Task: estimate the r²SCAN + SOC result for Cr2Ni9Rh [P4/mmm].
Answer: magnetic anisotropy constant -0.26 MJ/m³ and magnetic anisotropy energy -0.025 meV per magnetic atom

Q: What does r2SCAN meta-GGA give for Ir3Ga2B [#25]?
A: The field gradient Vzz (B) is -0.37 ×10²¹ V/m² and the field gradient's asymmetry (B) is 0.88.

Task: estimate the r²SCAN with HSE06 band edges result for a niobium dopant on a hafnium site in Ca2Al2Hf2O9 [#60].
Answer: zero phonon line (hole capture at charge 0) 4.43 eV, relaxation energy (hole capture at charge 0) 1.21 eV, mean phonon energy (hole capture at charge 0) 76 meV, emission peak if radiative (hole capture at charge 0) 3.22 eV and emission width at 300 K (hole capture at charge 0) 0.75 eV

Q: What does r²SCAN+rVV10 give for (O2)RhF6 [#2]?
A: The nearest neighbours (O–O) is 1.17 Å and the nearest neighbours (Rh–F) is 1.83 Å.

Q: What does r2SCAN meta-GGA give for Ba12AgAu6 [#204]?
A: The log moment slope with log volume is 0.89.

Q: What does r2SCAN meta-GGA give for Hf5Ru4Ir [#123]?
A: The field gradient Vzz (Ir) is -7.46 ×10²¹ V/m², the field gradient's asymmetry (Ir) is 0.00, the quadrupole coupling size (Ir) is 147 MHz and the highest NQR line (Ir) is 73.6 MHz.

Q: What does r²SCAN with HSE06 band edges give for Ba on K's site in KTlO2 [R-3m] (in the growth that favours it most) (remark: further charges may be stable)?
A: The formation energy with Fermi level in mid gap is -0.60 eV.

Task: estimate the r²SCAN + SOC result for Co3C [Pnma].
Answer: magnetic anisotropy constant 0.71 MJ/m³, magnetic anisotropy energy 0.053 meV per magnetic atom, magnetic anisotropy field 1.4 T, magnetic hardness parameter 0.74 and bound on the energy product 322 kJ/m³